{"formula": "Cd₃ZnSe₄", "sg": "Cm", "case": "-2% biaxial strain in the (010) plane", "xc": "SevenNet-0 (machine-learned potential)", "average volume per atom [Å^3/atom]": 27.8}